Simulation summary

bixbyite scandium sesquioxide, N-for-O substitution (NO), charge -1, atom: Sc with 1 N at 2.07 Å and 5 O at 2.10 to 2.20 Å, 2.1 Å from the defect; HSE06 ΔSCF on r2SCAN geometries (remark: such values missed their lab check, which had only other elements); Sc 2p binding energy shift with respect to the corresponding site in the pristine bulk -1.10 eV; Sc 2p core-level binding energy shift relative to the average over Sc sites in the perfect crystal -1.13 eV